Simulation summary

formula  case  functional  remark  ⁷¹Ga quadrupolar coupling constant C_Q [MHz]
glassy InGaZnO₄  Ga atom (bonded to 4 O; 3.81 Å from the defect) at an O vacancy holding one H (charge +1; as H on metal; the missing O was bonded to 1 In and 2 Zn; nearest metals Zn at 2.0 Å, In at 2.1 Å, Zn at 2.3 Å, Ga at 2.8 Å and Ga at 3.0 Å)  LAK on r²SCAN geometries  such values missed their lab check; a learned potential made the glass  9.7